Computed values

GdTe₃ in Cmcm, 2D sheet, 2-layer slab | rVV10 | work function 5.1 eV
SnNiPdZr in F4̄3m | hybrid DFT (HSE06) | density of states within about 0.2 eV of the Fermi level 0.331 states/eV per atom | mean Fermi velocity 5.726 10⁵ m/s
GaNiPtRh in F4̄3m | PET-OMat-S (machine-learned potential) | bulk modulus 196 GPa
PtY₈P₃Te₄ in R3̄m | DFT (r2SCAN) | density of states within about 0.4 eV of the Fermi level 0.503 states/eV per atom